DFT results

| formula | symmetry | case | theory | remark | result | experiment |
|---|---|---|---|---|---|---|
| tetragonal NiFe | P4mm | - | DFT-PBE | - | net magnetic moment μ 1.60 μB/atom | Fe0.5Ni0.5 (alloy, Fm-3m): saturation moment per atom = 1.56 μB (single crystal, 300 K, disordered, volume magnetization) |
| monoclinic ZnP2O6 | C2/c | +6.75% [001]/[010] shear strain | SevenNet-0+D3(BJ) (machine-learned potential) | - | strain energy per atom 7.693 meV/atom; shear stress τ 3.162 GPa | - |
| monoclinic Li2FeSe3 | Cm | - | DFT-PBEsol | - | atomic volume 21.3 Å³ per atom | - |
| tetragonal Sr3ZrIrO7 | I4mm | - | DFT-PBEsol | - | DOS spin polarization near EF -8.35 % | - |
| tetragonal SrCaNb2O6 | P4/mmm | - | DFT-PBE | without LO-TO splitting | top zone-centre optical mode 646 cm-1 | - |
| TaVCN | Pmm2 | -1.5% uniaxial strain along [100] | DFT (r2SCAN) | - | atomic volume 9.9 Å³ per atom | - |
| cubic PrYAl4 | F-43m | ε_biax = -1% in the (001) plane | DFT-PBE | - | mass per unit volume 4.541 g cm⁻³; average nearest-neighbor distance ⟨dNN⟩ 2.943 Å; shortest Al–X distance (X in the first shell) 2.781 Å; d_max from Al to its first coordination shell 2.808 Å; lattice strain Δd/d0 of the (001) planes 0.440 % | - |
| ordered GaTe0.5Se0.5 | - | two-dimensional crystal | PET-MAD-S 1.6 (machine-learned potential) | - | average in-plane Young's modulus of the sheet 62.95 N/m | - |
| cubic LiAlMn4Se8 | F-43m | - | DFT-PBEsol | not the ground state | mass per unit volume 5.205 g cm⁻³; average nearest-neighbor distance ⟨dNN⟩ 2.429 Å; unit-cell parameter a 10.41 Å; avg. NN distance at the Mn site (6 neighbors) 2.517 Å | - |
| monoclinic AgCu4 | C2/m | ε_biax = -1% in the (100) plane | DFT (r2SCAN) | - | unit-cell parameter a 8.712 Å; cell parameter along the b axis 2.653 Å; unit-cell edge length c 6.362 Å; mass per unit volume 9.530 g cm⁻³; average nearest-neighbor distance ⟨dNN⟩ 2.507 Å; shortest Ag–X distance (X in the first shell) 2.603 Å | - |
| tetragonal BaPbSn2O6 | P4/mmm | - | WC | - | calculated bandgap 1.06 eV | - |
| orthorhombic PdNiAg2 | Pmmm | - | SevenNet-l3i5 (machine-learned potential) | - | atomic volume 15.8 Å³ per atom | - |
| trigonal W3MoSe6Te2 | P3m1 | ε_biax = -1.5% in the (0001) plane | PBE+D3(BJ) | - | atomic volume 20.4 Å³ per atom | - |
| Cu2InGaO4 | P-3m1 | +2.4% biaxial strain in the (0001) plane, other dimensions held | DFT (r2SCAN) | - | calculated direct band gap 1.070 eV | - |
| tetragonal CdAs2 | I4122 | (001) in-plane biaxial strain of +3%, no out-of-plane cell relaxation | DFT-PBEsol | - | minimum optical phonon frequency ω_min at the Γ point (imaginary modes negative) 49.29 cm-1 | - |
| YSc2Al2P5 | R3m | - | DFT-PBE | - | atomic volume 18.6 Å³ per atom | - |